Ni5O6 (space group C2/m) / hybrid DFT (HSE06) / magnetic moment per atom 0.00 Bohr magnetons per atom
Ga<sub>3</sub>Mn<sub>2</sub> (space group P4/m, #83) / DFT (r2SCAN) / magnetic moment per atom 0.00 Bohr magnetons per atom